DFT results

Q: What does r2SCAN give for Sc substituting for Al at the Σ5 (310)[001] symmetric tilt grain boundary in L12 Al3Sc (0.95 solute atoms per nm²) (remark: not checked against measurements)?
A: The segregation energy from the same sort of site in bulk Al3Sc (negative if bound) (most stable site) is -1.28 eV.